{"formula": "α-Al₂O₃", "case": "Zr on the Al site, charge -1, spin 1, about C3 symmetry, nucleus: Al with 6 O at 1.82 to 2.01 Å, 3.45 Å from the atom with the most spin, mean of 3 alike", "xc": "PBEsol on HSE06 geometries", "²⁷Al nuclear quadrupole coupling constant (NQCC) [MHz]": -7.72, "atomic spin population (Voronoi partitioning) [electrons]": 0.005}
{"formula": "wurtzite AlN", "case": "missing N atom, charge +2, spin 1/2, about C3v symmetry, nucleus: Al with 4 N at 1.88 to 1.89 Å, 3.14 Å from the atom with the most spin", "xc": "DFT-HSE06", "²⁷Al nuclear quadrupole coupling constant (NQCC) [MHz]": -0.76, "η_Q": 0.00, "atomic spin population (Voronoi partitioning) [electrons]": 0.005, "PAW-sphere s spin population of the atom [electrons]": 0.001, "PAW-sphere p spin population of the atom [electrons]": -0.001}